## a-As2Se3, reaction As-Se + HCl → As-Cl + H-Se of one molecule with one As-Se bond, at the bond with the lowest transition state found
PBE0-D3(BJ) on r²SCAN+rVV10 geometries results
remark: barely checked against measurements; a learned potential made the glass; probably about 0.2 eV too low, to judge by coupled cluster on molecules; the attacked bond doesn't fully break
activation energy relative to the molecule's lowest-energy state next to the bond: 0.72 eV

## fluorinated bixbyite In2O3(111), with 3.4 F per nm², ligand transfer F* + Al(C2H5)3 → C2H5* + AlF(C2H5)2, which hands C2H5 to a top In atom (originally bonded to 3 O and 3 F), 1.78 nm² cell
r²SCAN+rVV10 results
remark: this method missed its lab check on barriers; a higher saddle may lie on the way; a lower path may exist; the barrier may be largely the molecule's release from another site; the reagent may bind far more strongly at the surface's O
E(TS) − E(adsorbed state): 1.29 eV
overall energy barrier, desorption included (largest energy rise from any state to any later state): 2.59 eV

## hydroxylated monoclinic HfO2(-111) with 2.3 terminal and 2.3 bridging OH/nm², reaction O-H* + O-Zr(OH)3* → (O)2Zr(OH)2* + H2O (condensation; following O-H* + ZrCl4 → O-ZrCl3* + HCl and then O-ZrCl3* + H2O → O-ZrCl2(OH)* + HCl and then O-ZrCl2(OH)* + H2O → O-ZrCl(OH)2* + HCl and then O-ZrCl(OH)2* + H2O → O-Zr(OH)3* + HCl; the grafted Zr is bonded to two O and one OH of the surface), 1.31 nm² cell
rev-vdW-DF2//r²SCAN+rVV10 results
remark: not checked against measurements
Ea: 0.86 eV
activation energy of the reverse reaction starting from the adsorbed products: 0.08 eV
overall activation energy, largest rise from any state to a later one, with desorption included: 1.93 eV

## low-cristobalite SiO2(101) with 4.9 single silanol groups per square nanometre, reaction O-Mn(iPr-amd)* + H2 → O-MnH* + HiPr-amd (co-reactant's ligand exchange; following O-H* + Mn(iPr-amd)2 → O-Mn(iPr-amd)* + HiPr-amd; the grafted Mn is bonded to one O and one OH of the surface; iPr-amd = N,N'-diisopropylacetamidinato), 1.63 nm² cell
RPBE//r²SCAN+rVV10 results
remark: r2SCAN+rVV10 missed its lab check on barriers; a lower path may exist
barrier height referenced to the adsorbed state: 0.92 eV
TS energy vs. separated reactants: 0.96 eV
activation energy of the reverse reaction starting from the adsorbed products: 0.81 eV
overall activation energy, largest rise from any state to a later one, with desorption included: 0.96 eV

## H-Si(110) surface with each top Si atom singly terminated, etch step H2O2(g) → H2O (near the surface, with no covalent bond to it) + O (on the site's own Si and its neighbour Si), with the surface's Si-Si (the named bond) parted (the first reaction of H2O2 near the Si-Si chain bond of (*Si)(*SiH)2SiH), 1.25 nm² cell
RPBE//r²SCAN+rVV10 results
remark: r2SCAN+rVV10 missed its lab check on barriers; another bond may react more easily
E_act (adsorbed reactants → TS): 0.78 eV
ETS (relative to separated reactants): 0.85 eV
backward barrier: 4.85 eV
overall barrier height (largest energy of any state relative to any preceding state): 0.85 eV

## clean In0.25Ga0.75N(10-10) surface, reaction Ga(CH3)3(g) → Ga(CH3)2* + CH3* (dissociative adsorption; Ga(CH3)2 goes to the N atom and CH3 to the Ga atom) at two bonded surface atoms (bare Ga and bare N), 1.39 nm² cell
rev-vdW-DF2//r²SCAN+rVV10 results
remark: r2SCAN+rVV10 missed its lab check on barriers; a barrierless path may exist; one random arrangement of the alloy; the saddle may be that of another motion
barrier height referenced to the adsorbed state: 0.07 eV
TS energy vs. separated reactants: -1.44 eV
reverse activation barrier Ea(rev): 0.82 eV

## diamond(100)-(2×1), with one H on each dimer atom, etch step (*C)2(*CH)CH + Br(g) → (*C)2(*CH)C• + HBr(g) (Br• taking H), 1.01 nm² cell
HSE06-D3(BJ)//r²SCAN+rVV10 with a CCSD(T) cluster correction results
remark: this method missed its lab check on barriers; no saddle was found; semilocal DFT tends to lower or remove radicals' barriers; the gas has taken charge in one state, which semilocal DFT tends to put too low
E(TS) − E(adsorbed state): 1.23 eV

## H/GaN(0001), with the reaction site excluded from the H coverage, reaction H2O(g) + Cl* → OH* + HCl(g) (exchange with a surface group; the molecule's H atom bonds to the surface group's Cl atom, and the rest of the molecule stays on the surface) at a surface Ga atom, H on three top atoms in four, a neighbouring Ga bears H, 1.05 nm² cell
ωB97M-V//r²SCAN+rVV10 results
remark: not checked against measurements; no saddle was found
barrier height referenced to the adsorbed state: 2.48 eV